[PBEsol] Sr₃Zn₂Sn₂ (space group Immm): frequency of the lowest Γ-point optical mode (negative values denote imaginary frequencies) = 44.71 cm-1
[r²SCAN+rVV10] Cs₂ThCl₆ (space group Fm-3m), (1 1 1) face, 12.3 Å film: CBM depth below vacuum = 2.01 eV
[PBEsol] ZnAlAsS (space group R3m) (remark: without LO-TO splitting): highest Γ-point phonon frequency = 406 cm-1
[PBEsol] BeZnS₂ (space group I-42d): V/N = 16.5 Å^3/atom
[r²SCAN+D3(BJ)-ATM] ordered Ta₂Ga₀.₅Al₀.₅C (space group P-6m2): formation energy per atom = -0.62 eV atom⁻¹
[HSE06] BeZn2Te3, (100) film, about 8 Å thick ({110} on the underlying cubic axes), with S for the outermost Te: calculated minimum direct energy gap = 2.374 eV
[PBEsol] Sr4YSe5 (space group I4/m), Hf substituting for Sr, 1 in 16: substitutional energy = 3.11 eV
[PBEsol] InGaAl₄Sb₆ (space group P1), point defect V_Sb⁰ (site 5 of 6), 24-atom cell (remark: doubtful): M_tot per cell = 0.001 μ_B, highest spin moment of any atom = 0.000 μ_B
[r2SCAN] rock-salt ScSe (space group Fm-3m), point defect Ge_Sc, 1 in 16: density of states within about 0.4 eV of the Fermi energy = 0.590 states/eV per atom
[AM05] HfZr₃CN₃ (space group P4mm), point defect Pb_Zr (next to 6 N), 1 in 12 (remark: doubtful: it includes the strain energy of another functional's geometry): substitutional energy = 6.92 eV
[r²SCAN+rVV10] ordered Mg₀.₂Cd₀.₈Se₀.₄Te₀.₆ (space group Cm), (0 1 0) face, 8.9 Å film (remark: doubtful: it includes the strain energy of another functional's geometry): surface energy = 0.40 J/m²
[SevenNet-l3i5 (machine-learned potential)] SrPd₂Ga (space group P6₃/mmc): Voigt–Reuss–Hill shear modulus = 20.41 GPa, E_Hill = 55.07 GPa, C11 = 109.3 GPa, C12 = 63.93 GPa, C13 = 38.65 GPa, C33 = 71.26 GPa
[LDA] GeSiC (space group I-4m2), point defect P_Si, 1 in 10 (remark: doubtful: it includes the strain energy of another functional's geometry): substitutional energy = 0.89 eV
[HSE06] ordered Mg₃In₀.₅Al₀.₅ (space group P4/mmm), point defect Ag_Mg (next to 2 Al, 2 In and 8 Mg), 4.17% Ag: density of states within about 0.4 eV of the Fermi energy = 0.353 states/eV per atom
[r2SCAN] NbMo7 (space group R-3m), neutral B interstitial, 32-atom cell: maximum displacement of a host atom from its unrelaxed position = 0.394 Å
[PBEsol] ordered Cd₀.₅Hg₀.₅Te (space group I-42d), (1 1 0) face, 6.9 Å film: calculated band gap = 1.11 eV
[vdW-DF2] AgCuNiSn (space group P2₁/m), (0 1 0) face, 6.5 Å film: WF = 4.81 eV
[r2SCAN] VRuCoGa (space group P4mm), point defect Vac_Ru⁰, 32-atom cell: maximum displacement of a host atom from its unrelaxed position = 0.132 Å
[r2SCAN] Mn₂CuAs₂O₈ (space group P-1), (0 0 1) face, 12.3 Å film: surface energy = 0.42 J/m²
[r²SCAN+SOC] TiTa2Ge2 (space group P4/mbm) (remark: doubtful: it includes the strain energy of another functional's geometry): formation energy per atom = -0.47 eV atom⁻¹
[PBEsol] Ga₅N₃P₂ (space group R3m): density of states within about 0.4 eV of the Fermi energy = 0.059 states/eV per atom
[LDA] VB (space group I4₁/amd): density of states within about 0.4 eV of the Fermi energy = 0.359 states/eV per atom
[PBEsol] Sn₅SiGe₆ (space group P1), point defect Pb_Sn (next to 3 Ge and 1 Sn), 1 in 10: density of states within about 0.4 eV of the Fermi energy = 0.126 states/eV per atom
[PBEsol+SOC] U₂PN₂ (space group P-3m1), (10-11) face, 11.6 Å film (remark: doubtful: the average over energy may be far from the value at the Fermi level itself, and can even change the other way): density of states within about 0.2 eV of the Fermi energy = 2.003 states/eV per atom